Computed values

With r2SCAN, we obtain for Y3Mn3Ga2Al [P-62m, #189] an E_f of -0.47 eV per atom.
Calculations on K2NiPdF6 [P4/nbm, #125] with r2SCAN+U yield a largest atom-resolved magnetic moment of 1.72 μB, a saturation magnetic polarisation Js of 0.00 T and an energy gain of the FM state over the most stable alternative spin configuration of -172 meV per magnetic atom.
Calculations on Ba2CoNbO6 [C2/m, #12] with r2SCAN+U yield a magnetization M of 0.00 μB per atom.
Calculations on KCaH3 [Pm-3m] with r2SCAN yield a density of 1.55 g/cm^3, an E_compound − E_competing phases of 37 meV/atom and a cohesive energy of 2.47 eV per atom.
With r2SCAN+U, we obtain for NiFe2OF6 [Cc, #9] a largest atom-resolved magnetic moment of 3.96 μB, a saturation magnetic polarisation Js of 0.00 T and an energy gain of the FM state over the most stable alternative spin configuration of -91 meV per magnetic atom.
Calculations on Ba2ZrTiS6 [P3m1, #156] with r2SCAN+rVV10 yield a density of 4.17 g/cm^3, an E_compound − E_competing phases of 48 meV/atom and a cohesive energy of 5.40 eV per atom.
With r2SCAN+rVV10, we obtain for CrPSe3 [R-3, #148] a magnetization M of 0.58 μB per atom.
With HSEsol, we obtain for Cs2CdZnAs2 [P-6m2] a magnetization M of 0.00 μB per atom.
With PBE, we obtain for Sc2Mg7Ti2Ni3 [P4/mmm, #123] a magnetization M of 0.00 μB per atom.
Calculations on YCo3Zn2 [P6/mmm, #191] with PBE yield an E_f of -0.16 eV per atom.
With r2SCAN+U, we obtain for Fe3AlO6 [R3, #146] a magnetization M of 0.50 μB per atom.
With r2SCAN+U, we obtain for Fe2Rh3O8 [C2/m, #12] a largest atom-resolved magnetic moment of 3.65 μB, a saturation magnetic polarisation Js of 0.00 T and an energy gain of the FM state over the most stable alternative spin configuration of -108 meV per magnetic atom.
With r2SCAN+rVV10, we obtain for Hg3Tc2O8 [P-1, #2] a density of 6.71 g/cm^3, an E_compound − E_competing phases of 6 meV/atom and a cohesive energy of 4.09 eV per atom.
With r2SCAN+U, we obtain for K3NaFe2O8 [P-3m1, #164] an E_f of -1.39 eV per atom.
Calculations on Sc3Ni4Ge4 [Immm, #71] with r2SCAN yield a compression modulus of 140 GPa.
With r2SCAN+U, we obtain for AgCrF5 [Pmmm, #47] an E_f of -2.28 eV per atom.
Calculations on potassium metagallate [Pna21, #33] with r2SCAN yield a magnetization M of 0.00 μB per atom.
With r2SCAN+U, we obtain for BaLa2NiO5 [Immm, #71] a largest atom-resolved magnetic moment of 1.63 μB, a saturation magnetic polarisation Js of 0.00 T and an energy gain of the FM state over the most stable alternative spin configuration of -51 meV per magnetic atom.
With PBE, we obtain for Hf3Rh2IrBi3 [I-4m2, #119] an E_f of -0.61 eV per atom.
Calculations on chromium selenide bromide [I41md, #109] with r2SCAN yield a largest atom-resolved magnetic moment of 2.98 μB and a saturation magnetic polarisation Js of 0.49 T.
With PBE, we obtain for zinc disulfate [C2, #5] a calculated Eg^dir of 4.41 eV.
Calculations on LiTiCl3 [P6322] with r2SCAN+U yield a calculated Eg^dir of 1.85 eV.
Calculations on Na3Bi3O8 [C2/m] with r2SCAN yield a magnetization M of 0.00 μB per atom.
With r2SCAN, we obtain for HfCu2Si2(114) [I4/mmm, #139] a specific surface energy of 1.46 J m-2.